Calculated properties

We ran GGA-PBE on NaNiSe₂ (No. 15) (+2% biaxial (001) strain at constant perpendicular cell length) and found that its computed bandgap energy is 0.0 eV.

We ran GGA-PBEsol on AgAlO₂ (No. 194) (+4.5% biaxial (0001) strain at constant perpendicular cell length) and found that its mean nearest-neighbour (NN) spacing is 2.008 Å, its minimum first-shell distance around Al is 1.975 Å and its maximum distance from Al to its first-shell neighbors is 1.975 Å.